Crystal & Symmetry & Theory & Remark & Energy of mixing ΔE_mix (reference states: Hf3PAs and Zr3PAs, both in space group Cmcm) [meV atom⁻¹] \\
\hline
monoclinic As2HfP2Zr5 & Cm, #8 & r²SCAN+D3(BJ)+SOC & doubtful: it includes the strain energy of another functional's geometry & 4.716 \\